Calculated properties

[rev-vdW-DF2] pristine m-ZrO2(-111), ordered monolayer of the carboxylic acid C7H5F9O2 (R-COOH → RCOO* + H*, R = 1H,1H,2H,2H-perfluorohexyl, H* on a surface anion), 3.38 molecules per nm², 3 per cell (remark: not checked against measurements): energy change per molecule on reaction of the gas with the uncoated surface (negative if energy is released) = -2.51 eV, area-normalised energy of reaction between the uncoated substrate and the vapour (negative when exothermic) = -8.5 eV/nm²
[optB88-vdW on rev-vdW-DF2 geometries] pristine m-HfO2(001), ordered monolayer of the thiol C11H25NS (R-SH → RS* + H*, R = 11-aminoundecyl, H* on a surface anion), 3.79 molecules per nm², 1 per cell (remark: not checked against measurements; the surface may rebuild to a lower form): energy change per molecule on reaction of the gas with the uncoated surface (negative if energy is released) = -2.91 eV
[r2SCAN+rVV10 on rev-vdW-DF2 geometries] uncoated rutile-phase TiO2(110), ordered monolayer of the alcohol C8H18O (R-OH → RO* + H*, R = octyl, H* on a surface anion), 5.23 molecules per nm², 2 per cell (remark: not checked against measurements; sensitive to the slab's thickness; protons moved, so the layer isn't quite the equation's product): energy change per molecule on reaction of the gas with the uncoated surface (negative if energy is released) = -1.56 eV
[r2SCAN+rVV10 on rev-vdW-DF2 geometries] unmodified rhodium (111), ordered monolayer of the alkyne C10H18 (R-C≡CH → RCC* + ½ H2, R = octyl), 4.02 molecules per nm², 1 per cell (remark: not checked against measurements): energy change per molecule on reaction of the gas with the uncoated surface (negative if energy is released) = -2.92 eV, surface work function prior to functionalisation = 5.24 eV
[r2SCAN+rVV10 on rev-vdW-DF2 geometries] unmodified tantalum (110), ordered monolayer of the thiol C7H8S (R-SH → RS* + ½ H2, R = benzyl), 4.35 molecules per nm², 2 per cell (remark: not checked against measurements; a packing with broken molecules is lower, so the layer may not last): energy change per molecule on reaction of the gas with the uncoated surface (negative if energy is released) = -3.37 eV
[BEEF-vdW on rev-vdW-DF2 geometries] bare tetragonal SrTiO3(001), TiO2-ended, ordered monolayer of the alcohol C12H26O (R-OH → RO* + H*, R = dodecyl, H* on a surface anion), 3.3 molecules per nm², 1 per cell (remark: not checked against measurements): energy change per molecule on reaction of the gas with the uncoated surface (negative if energy is released) = -2.01 eV
[r2SCAN+rVV10 on rev-vdW-DF2 geometries] clean NiAl(110) surface, ordered monolayer of the carboxylic acid C9H18O2 (R-COOH → RCOO* + ½ H2, R = octyl), 3.46 molecules per nm², 2 per cell (remark: not checked against measurements): energy change per molecule on reaction of the gas with the uncoated surface (negative if energy is released) = -2.08 eV, surface work function prior to functionalisation = 4.86 eV
[r2SCAN+rVV10 on rev-vdW-DF2 geometries] bare Pt(111), ordered monolayer of the phosphonic acid C12H11O3P (R-PO(OH)2 → RPO3H* + ½ H2, R = biphenyl-4-yl), 5 molecules per nm², 2 per cell (remark: not checked against measurements; includes a rearrangement of the surface): energy change per molecule on reaction of the gas with the uncoated surface (negative if energy is released) = -1.71 eV
[BEEF-vdW on rev-vdW-DF2 geometries] bare AlN(10-10), ordered monolayer of the phosphonic acid C2H7O3P (R-PO(OH)2 → RPO3H* + H*, R = ethyl, H* on a surface anion), 4.32 molecules per nm², 2 per cell (remark: not checked against measurements; protons moved, so the layer isn't quite the equation's product; the molecules pull a cation off the surface, and may etch it): energy change per molecule on reaction of the gas with the uncoated surface (negative if energy is released) = -5.40 eV
[BEEF-vdW on rev-vdW-DF2 geometries] β-Ga2O3, clean (010) surface, ordered monolayer of the amine C8H19N (R-NH2 → RNH2*, R = octyl), 2.91 molecules per nm², 2 per cell (remark: not checked against measurements; the uncoated surface has a lower, rebuilt form; includes a rearrangement of the surface): energy change per molecule on reaction of the gas with the uncoated surface (negative if energy is released) = -1.92 eV
[optB88-vdW on rev-vdW-DF2 geometries] clean wurtzite ZnO(10-10) slab, ordered monolayer of the phosphonic acid C6H6F9O3P (R-PO(OH)2 → RPO3H* + H*, R = 1H,1H,2H,2H-perfluorohexyl, H* on a surface anion), 2.39 molecules per nm², 2 per cell (remark: not checked against measurements): energy change per molecule on reaction of the gas with the uncoated surface (negative if energy is released) = -4.07 eV
[BEEF-vdW on rev-vdW-DF2 geometries] pristine m-WO3(001), ordered monolayer of the carboxylic acid C12H22O2 (R-COOH → RCOO* + H*, R = undec-10-enyl, H* on a surface anion), 1.84 molecules per nm², 1 per cell (remark: not checked against measurements; protons moved, so the layer isn't quite the equation's product): energy change per molecule on reaction of the gas with the uncoated surface (negative if energy is released) = -1.52 eV
[optB88-vdW on rev-vdW-DF2 geometries] unmodified nickel (111), ordered monolayer of the phosphonic acid C8H19O3P (R-PO(OH)2 → RPO3* + H2, R = octyl), 3.21 molecules per nm², 1 per cell (remark: not checked against measurements): energy change per molecule on reaction of the gas with the uncoated surface (negative if energy is released) = -1.73 eV
[r2SCAN+rVV10 on rev-vdW-DF2 geometries] clean TiN(100) surface, ordered monolayer of the alkyne C8H6 (R-C≡CH → RCC* + ½ H2, R = phenyl), 3.2 molecules per nm², 2 per cell (remark: not checked against measurements): energy change per molecule on reaction of the gas with the uncoated surface (negative if energy is released) = -0.89 eV, surface work function prior to functionalisation = 2.79 eV
[r2SCAN+rVV10 on rev-vdW-DF2 geometries] bare rutile SnO2(110), ordered monolayer of the sulfonic acid C8H18O3S (R-SO3H → RSO3* + H*, R = octyl, H* on a surface anion), 4.66 molecules per nm², 2 per cell (remark: not checked against measurements; sensitive to the slab's thickness; not every molecule is bonded to the surface): energy change per molecule on reaction of the gas with the uncoated surface (negative if energy is released) = -2.97 eV
[BEEF-vdW on rev-vdW-DF2 geometries] unmodified iridium (111), ordered monolayer of the thiol C11H22S (R-SH → RS* + ½ H2, R = undec-10-enyl), 4.49 molecules per nm², 2 per cell (remark: not checked against measurements; a thicker slab probably binds a little more strongly): energy change per molecule on reaction of the gas with the uncoated surface (negative if energy is released) = -1.96 eV
[r2SCAN+rVV10 on rev-vdW-DF2 geometries] bare Al(111), ordered monolayer of the sulfonic acid C18H38O3S (R-SO3H → RSO3* + ½ H2, R = octadecyl), 3.63 molecules per nm², 1 per cell (remark: not checked against measurements; a thicker slab binds a little more weakly): energy change per molecule on reaction of the gas with the uncoated surface (negative if energy is released) = -3.59 eV
[BEEF-vdW on rev-vdW-DF2 geometries] unmodified molybdenum (110), ordered monolayer of the sulfonic acid C10H5F17O3S (R-SO3H → RSO3* + ½ H2, R = 1H,1H,2H,2H-perfluorodecyl), 2.38 molecules per nm², 1 per cell (remark: not checked against measurements): energy change per molecule on reaction of the gas with the uncoated surface (negative if energy is released) = -2.91 eV, surface work function prior to functionalisation = 4.80 eV
[BEEF-vdW on rev-vdW-DF2 geometries] clean α-Al2O3(1-102) surface, ordered monolayer of the carboxylic acid C19H38O2 (R-COOH → RCOO* + H*, R = octadecyl, H* on a surface anion), 4.11 molecules per nm², 1 per cell (remark: not checked against measurements): energy change per molecule on reaction of the gas with the uncoated surface (negative if energy is released) = -3.66 eV
[r2SCAN+rVV10 on rev-vdW-DF2 geometries] unmodified gold (111), ordered monolayer of the phosphonic acid C12H11O3P (R-PO(OH)2 → RPO3H* + ½ H2, R = biphenyl-4-yl), 3.43 molecules per nm², 1 per cell (remark: not checked against measurements; without the herringbone reconstruction): energy change per molecule on reaction of the gas with the uncoated surface (negative if energy is released) = -1.10 eV, surface work function prior to functionalisation = 5.26 eV
[optB88-vdW on rev-vdW-DF2 geometries] bare WC(0001), ending in W, ordered monolayer of the thiol C6H6S (R-SH → RS* + ½ H2, R = phenyl), 3.9 molecules per nm², 2 per cell (remark: not checked against measurements; a ring has leant over, and binds through its carbons): energy change per molecule on reaction of the gas with the uncoated surface (negative if energy is released) = -2.93 eV
[optB88-vdW on rev-vdW-DF2 geometries] unmodified copper (110), ordered monolayer of the carboxylic acid C13H26O2 (R-COOH → RCOO* + ½ H2, R = dodecyl), 4.46 molecules per nm², 2 per cell (remark: not checked against measurements; a thicker slab binds a little more weakly): energy change per molecule on reaction of the gas with the uncoated surface (negative if energy is released) = -2.58 eV
[BEEF-vdW on rev-vdW-DF2 geometries] unmodified silver (111), ordered monolayer of the carboxylic acid C8H8O2 (R-COOH → RCOO* + ½ H2, R = benzyl), 3.97 molecules per nm², 2 per cell (remark: not checked against measurements): energy change per molecule on reaction of the gas with the uncoated surface (negative if energy is released) = -0.24 eV, surface work function prior to functionalisation = 4.64 eV
[optB88-vdW on rev-vdW-DF2 geometries] unmodified titanium (0001), ordered monolayer of the phosphonic acid C8H19O3P (R-PO(OH)2 → RPO3H* + ½ H2, R = octyl), 4.49 molecules per nm², 1 per cell (remark: not checked against measurements; r2SCAN+rVV10's magnetism here may be an artefact; without spin, though the layer may be magnetic): energy change per molecule on reaction of the gas with the uncoated surface (negative if energy is released) = -4.87 eV
[BEEF-vdW on rev-vdW-DF2 geometries] H-passivated Ge(111) surface with one H per top-layer Ge, ordered monolayer of the alkyne C12H5F17 (Ge-H* + R-C≡CH → Ge-CH=CHR*, R = 1H,1H,2H,2H-perfluorodecyl), 3.61 molecules per nm², 2 per cell (remark: not checked against measurements): energy change per molecule on reaction of the gas with the uncoated surface (negative if energy is released) = -2.55 eV
[rev-vdW-DF2] unmodified ruthenium (10-10), ordered monolayer of the phosphonic acid C8H19O3P (R-PO(OH)2 → RPO3H* + ½ H2, R = octyl), 4.36 molecules per nm², 1 per cell (remark: not checked against measurements): energy change per molecule on reaction of the gas with the uncoated surface (negative if energy is released) = -2.97 eV, area-normalised energy of reaction between the uncoated substrate and the vapour (negative when exothermic) = -13.0 eV/nm², surface work function prior to functionalisation = 5.04 eV
[r2SCAN+rVV10 on rev-vdW-DF2 geometries] bare MgO(100), ordered monolayer of the amine C8H19N (R-NH2 → RNH2*, R = octyl), 3.79 molecules per nm², 1 per cell (remark: not checked against measurements): energy change per molecule on reaction of the gas with the uncoated surface (negative if energy is released) = -1.28 eV